Computed values

Formula & Symmetry & Functional & Remark & Highest phonon wavenumber at q = 0 (without LO–TO splitting) [cm-1] \\
\hline
rhombohedral KBiSTe & R3m & r2SCAN & without LO-TO splitting & 207 \\